Simulation summary

Q: What does DD-PBE0 on HSE06 geometries give for scandium replacing silicon neighboring boron replacing carbon in 4H-SiC in P6_3mc (4H polytype, charge -1, spin 1/2, on the hexagonal site of C and the quasi-cubic site of Si, about Cs symmetry, nucleus: Si with 4 C at 1.88 to 1.89 Å, 3.28 Å from the atom with the most spin)?
A: The Voronoi spin population of the atom is 0.002 electrons.